R-3m NaRhO2(0001) on P63/mmc MoTe2(0001) by r2SCAN+rVV10 → W$_{sep}$ 0.610 J m⁻², minimum distance across the interface d$_{min}$ 3.20 Å, interface dipole Δ -2.20 eV
AgTaO$_3$/PbHf$_{0.25}$Ge$_{0.75}$O$_3$, coherently strained to (001)-oriented PbHf$_{0.25}$Ge$_{0.75}$O$_3$ by a dielectric-dependent hybrid + spin-orbit coupling → VBO (first layer − the second layer) -0.138 eV, computed band gap E$_g$ of the first layer 3.29 eV, computed band gap E$_g$ of the second layer 3.11 eV